First-principles data

Y2SiTe (P4/mmm) was studied in DFT (LDA), where its stiffness matrix element C13 equals 18.14 GPa, its stiffness matrix element C33 equals 201.6 GPa, its stiffness matrix element C44 equals 26.48 GPa, its Poisson's ratio from the Hill-averaged bulk and shear moduli equals 0.279, its isotropic aggregate VP equals 4.897 km/s and its aggregate shear-wave velocity VS equals 2.713 km/s.
SrPtH2 (R-3m) was studied in DFT-PBEsol, where its stiffness matrix element C13 equals 33.89 GPa, its stiffness matrix element C33 equals 53.47 GPa, its stiffness matrix element C44 equals 12.78 GPa, its Poisson's ratio from the Hill-averaged bulk and shear moduli equals 0.347, its isotropic aggregate VP equals 2.962 km/s and its aggregate shear-wave velocity VS equals 1.432 km/s.
Within rev-vdW-DF2, Sc2Se3 (R-3m, rhombohedral) is found to have a stiffness matrix element C13 of 12.70 GPa, a stiffness matrix element C33 of 45.07 GPa, a stiffness matrix element C44 of 10.55 GPa and a Poisson's ratio from the Hill-averaged bulk and shear moduli of 0.252.
Within DFT-PBEsol, Al4As2InSb3 (I-4m2, tetragonal) is found to have a stiffness matrix element C13 of 43.38 GPa, a stiffness matrix element C33 of 83.29 GPa, a stiffness matrix element C44 of 38.52 GPa, a Poisson's ratio from the Hill-averaged bulk and shear moduli of 0.276, an empirical Vickers hardness estimate of 4.546 GPa and an isotropic aggregate VP of 4.681 km/s.
Within DFT-PBEsol, BiLaO6Rh (P312, trigonal) is found to have a stiffness matrix element C13 of 97.45 GPa, a stiffness matrix element C33 of 139.5 GPa, a stiffness matrix element C44 of 55.81 GPa, a largest atomic spin magnetic moment of 0.504 μ_B, a Poisson's ratio from the Hill-averaged bulk and shear moduli of 0.338 and an isotropic aggregate VP of 5.222 km/s.
Within DFT-PBEsol, GeMoO4 (I4_1md, tetragonal) is found to have a stiffness matrix element C13 of 151.5 GPa, a stiffness matrix element C33 of 518.2 GPa, a stiffness matrix element C44 of 117.5 GPa, a frequency of the highest optical mode at Γ in the computed cell of 707.8 1/cm, a largest atomic spin magnetic moment of 0.955 μ_B and a Poisson's ratio from the Hill-averaged bulk and shear moduli of 0.289.
CdHgTe8Zn6 (P3m1, trigonal) was studied in DFT-PBEsol, where its stiffness matrix element C13 equals 28.58 GPa, its stiffness matrix element C33 equals 91.53 GPa, its stiffness matrix element C44 equals 16.90 GPa, its Poisson's ratio from the Hill-averaged bulk and shear moduli equals 0.312, its isotropic aggregate VP equals 3.494 km/s and its aggregate shear-wave velocity VS equals 1.826 km/s.
Within DFT-PBEsol, Cd3Zn3S5Se (P3m1) is found to have a stiffness matrix element C13 of 45.01 GPa, a stiffness matrix element C33 of 119.7 GPa, a stiffness matrix element C44 of 19.61 GPa, a Poisson's ratio from the Hill-averaged bulk and shear moduli of 0.344, an isotropic aggregate VP of 4.494 km/s and an aggregate shear-wave velocity VS of 2.193 km/s.
Within DFT-PBEsol, Cd3HgS3Se (P3m1, trigonal) is found to have a stiffness matrix element C13 of 42.41 GPa, a stiffness matrix element C33 of 91.17 GPa, a stiffness matrix element C44 of 13.75 GPa, a Poisson's ratio from the Hill-averaged bulk and shear moduli of 0.372, an isotropic aggregate VP of 3.723 km/s and an aggregate shear-wave velocity VS of 1.680 km/s.
chalcopyrite BeGeN2 was studied in DFT-PBEsol, where its stiffness matrix element C13 equals 139.5 GPa, its stiffness matrix element C33 equals 343.1 GPa, its stiffness matrix element C44 equals 196.0 GPa, its Poisson's ratio from the Hill-averaged bulk and shear moduli equals 0.210, its isotropic aggregate VP equals 8.939 km/s and its aggregate shear-wave velocity VS equals 5.416 km/s.
Within DFT-PBEsol, Ir2GaAl (P4/mmm) is found to have a stiffness matrix element C13 of 224.1 GPa, a stiffness matrix element C33 of 297.1 GPa, a stiffness matrix element C44 of 105.4 GPa, a Poisson's ratio from the Hill-averaged bulk and shear moduli of 0.377, an isotropic aggregate VP of 4.792 km/s and an aggregate shear-wave velocity VS of 2.132 km/s.
MgSTe4Zn4 (I-4, tetragonal) was studied in DFT-PBEsol, where its stiffness matrix element C13 equals 41.52 GPa, its stiffness matrix element C33 equals 70.56 GPa, its stiffness matrix element C44 equals 29.20 GPa, its Poisson's ratio from the Hill-averaged bulk and shear moduli equals 0.312, its isotropic aggregate VP equals 3.954 km/s and its aggregate shear-wave velocity VS equals 2.066 km/s.
Within DFT-r2SCAN, GdZn2Al2 (I4/mmm) is found to have a stiffness matrix element C13 of 67.46 GPa, a stiffness matrix element C33 of 133.3 GPa, a stiffness matrix element C44 of 68.90 GPa, a largest atomic spin magnetic moment of 7.184 μ_B, a Poisson's ratio from the Hill-averaged bulk and shear moduli of 0.239 and an isotropic aggregate VP of 5.116 km/s.
Within DFT-HSE06, GaTiZn (P-6m2, hexagonal) is found to have a stiffness matrix element C13 of 58.47 GPa, a stiffness matrix element C33 of 220.1 GPa, a stiffness matrix element C44 of 92.50 GPa, a Poisson's ratio from the Hill-averaged bulk and shear moduli of 0.213, an isotropic aggregate VP of 5.956 km/s and an aggregate shear-wave velocity VS of 3.599 km/s.
MoRu2Si (P4/mmm, tetragonal) was studied in DFT (LDA), where its stiffness matrix element C13 equals 241.3 GPa, its stiffness matrix element C33 equals 441.3 GPa, its stiffness matrix element C44 equals 166.8 GPa, its Poisson's ratio from the Hill-averaged bulk and shear moduli equals 0.289, its isotropic aggregate VP equals 7.050 km/s and its aggregate shear-wave velocity VS equals 3.838 km/s.
YCd2SbO6 (R3) was studied in HISS, where its stiffness matrix element C13 equals 117.6 GPa, its stiffness matrix element C33 equals 214.5 GPa, its stiffness matrix element C44 equals 81.77 GPa, its Poisson's ratio from the Hill-averaged bulk and shear moduli equals 0.306, its isotropic aggregate VP equals 6.365 km/s and its aggregate shear-wave velocity VS equals 3.365 km/s.
Within DFT-PBEsol, TaPt2 (I4/mmm) is found to have a stiffness matrix element C13 of 190.2 GPa, a stiffness matrix element C33 of 497.6 GPa, a stiffness matrix element C44 of 103.5 GPa, an unscreened plasma energy averaged over polarisation directions of 4.594 eV, an intraband plasma energy for polarisation parallel to the basal plane of 4.727 eV and a c-axis Drude plasma frequency of 4.316 eV.
CdCu2S4Si (I-42m, tetragonal) was studied in DFT-PBEsol, where its stiffness matrix element C13 equals 70.78 GPa, its stiffness matrix element C33 equals 104.0 GPa, its stiffness matrix element C44 equals 40.94 GPa, its Poisson's ratio from the Hill-averaged bulk and shear moduli equals 0.339, its isotropic aggregate VP equals 5.363 km/s and its aggregate shear-wave velocity VS equals 2.647 km/s.
Within DFT-PBEsol, Al4CO4 (I-4, tetragonal) is found to have a stiffness matrix element C13 of 104.2 GPa, a stiffness matrix element C33 of 166.8 GPa, a stiffness matrix element C44 of 98.23 GPa, a Poisson's ratio from the Hill-averaged bulk and shear moduli of 0.289, an isotropic aggregate VP of 8.422 km/s and an aggregate shear-wave velocity VS of 4.590 km/s.
CHfZr (P3m1, trigonal) was studied in DFT-PBEsol, where its stiffness matrix element C13 equals 56.69 GPa, its stiffness matrix element C33 equals 242.5 GPa, its stiffness matrix element C44 equals 25.98 GPa, its unscreened plasma energy averaged over polarisation directions equals 3.431 eV, its intraband plasma energy for polarisation parallel to the basal plane equals 3.876 eV and its c-axis Drude plasma frequency equals 2.299 eV.
Be3ZnS2Se2 (R3m) was studied in DFT-PBEsol, where its stiffness matrix element C13 equals 41.65 GPa, its stiffness matrix element C33 equals 178.8 GPa, its stiffness matrix element C44 equals 41.81 GPa, its Poisson's ratio from the Hill-averaged bulk and shear moduli equals 0.255, its isotropic aggregate VP equals 6.106 km/s and its aggregate shear-wave velocity VS equals 3.501 km/s.
AlLaNiZn (R3m, rhombohedral) was studied in DFT-PBEsol, where its stiffness matrix element C13 equals 57.80 GPa, its stiffness matrix element C33 equals 86.21 GPa, its stiffness matrix element C44 equals 25.51 GPa, its unscreened plasma energy averaged over polarisation directions equals 3.790 eV, its intraband plasma energy for polarisation parallel to the basal plane equals 4.118 eV and its c-axis Drude plasma frequency equals 3.029 eV.
KSbSr (P6_3/mmc, hexagonal) was studied in DFT-PBEsol, where its stiffness matrix element C13 equals 12.92 GPa, its stiffness matrix element C33 equals 43.64 GPa, its stiffness matrix element C44 equals 20.61 GPa, its Poisson's ratio from the Hill-averaged bulk and shear moduli equals 0.232, its isotropic aggregate VP equals 3.536 km/s and its aggregate shear-wave velocity VS equals 2.090 km/s.
Within DFT-PBEsol, Cu3O4Sr (P4/mmm, tetragonal) is found to have a stiffness matrix element C13 of 30.54 GPa, a stiffness matrix element C33 of 72.45 GPa, a stiffness matrix element C44 of 18.01 GPa, a largest atomic spin magnetic moment of 0.362 μ_B, a Poisson's ratio from the Hill-averaged bulk and shear moduli of 0.312 and an isotropic aggregate VP of 5.220 km/s.